Simulation summary

[r²SCAN+rVV10] AlN(0001) with a 3:4 ratio of adsorbed F to top-layer Al, Al atom (bonded to 2 C and Cl, and to F of the surface) of intact adsorbed AlMe2Cl, coverage = 1.00/nm2 (remark: the slab has an unscreened polarization field; at best metastable, as a reacted form is lower; a bond of the surface opens): minimum Al–C bond length = 1.91 Å, maximum Al–C bond length = 2.00 Å, d(Al–Cl) = 2.26 Å, aluminum–fluorine bond distance to the surface = 1.77 Å, vertical distance above the highest heavy atom of the adsorbate-free surface = 1.0 Å